B6 Ta1 Zr2 (P6/mmm) by DFT-PBEsol → lowest optical phonon at the zone centre (negative if imaginary) 195.2 cm⁻¹, resistivity from phonons at 300 K (in the basal plane) 5.582 μΩ cm, resistivity from phonons at 300 K (along c) 6.042 μΩ cm, electron-phonon coupling constant λ 0.304, electrons' mean free path at 300 K 18.75 nm
Ca2 F1 N2 (C2/c), -1% biaxial strain in the (001) plane by DFT (r2SCAN) → lowest optical phonon at the zone centre (negative if imaginary) 143.8 cm⁻¹